Calculated properties

[rev-vdW-DF2] the reaction CCHCHCCHC* → CCHCHC* + CHC* on Ru(0001) (remark: this method missed its lab check): activation barrier from the adsorbed reactant = 1.11 eV
[r2SCAN+rVV10//rev-vdW-DF2] reaction Mo((CH3)3CN)2(N(CH3)2)2* → Mo(CH3C(CH2)(CH3)N)((CH3)3CN)(N(CH3)2)2* + H* on Mo(110) precovered with 9.1 H per nm², 1.75 nm² cell (remark: the same calculation in rev-vdW-DF2 missed its lab check on clean surfaces' barriers): activation barrier from the adsorbed reactant = 0.99 eV, energy of the transition state relative to the gas-phase reactant = -3.81 eV, energy of the transition state less that on the clean surface, both relative to the gas = 0.67 eV
[r2SCAN+rVV10//rev-vdW-DF2] reaction RhO(cod)* → RhO* + cod* on Rh(111), cod: 1,5-cyclooctadiene (remark: the same calculation in rev-vdW-DF2 missed its lab check; DFT didn't follow the whole path; the slab's lower magnetic state isn't used): activation barrier from the adsorbed reactant = 1.83 eV
[optB88-vdW//rev-vdW-DF2] CH₃CH* dissociation to CH₃* and CH* on the silicon-terminated (021) surface of C49-phase TiSi₂ (a < c < b setting) (remark: the same calculation in rev-vdW-DF2 missed its lab check): activation barrier from the adsorbed reactant = 1.79 eV
[RPBE//rev-vdW-DF2] surface step cyclo[CH(SiCl)CHCHCHCH]* → (Cp)* + SiCl* on the Ru/Si-terminated CsCl-type RuSi(110) surface: activation barrier from the adsorbed reactant = 0.73 eV
[optB88-vdW//rev-vdW-DF2] Ir(CH₂CCH₂)(CO)₃(ads) → Ir(CO)₃(ads) + CH₂CCH₂(ads) on Ir(111) (remark: the same calculation in rev-vdW-DF2 missed its lab check; a lower path, on which other bonds change too, may exist): activation barrier from the adsorbed reactant = 0.90 eV
[RPBE//rev-vdW-DF2] the reaction MoI3* → MoI2* + I* on Si-terminated tetragonal MoSi2(112) (remark: the top lies below the separated reactants or products): activation barrier from the adsorbed reactant = -0.03 eV